{"formula": "clean Ru(0001)", "case": "reaction Ta(NMe2)5 → C10H29N5Ta* + H* (by C-H scission; Ta(NMe2)5 = pentakis(dimethylamido)tantalum) at a full inhibitor layer of acetylacetone (enol) (bound by Hacac → C5H7O2* + ½ H2; 2.5 per nm²), less one molecule per cell,, 1.57 nm² cell", "xc": "r²SCAN+rVV10", "q_Bader of the reacting Ru atom at the transition state [e]": 0.05, "q_Bader of the reacting C atom at the transition state [e]": 0.31, "q_Bader of the reacting H atom at the transition state [e]": -0.04}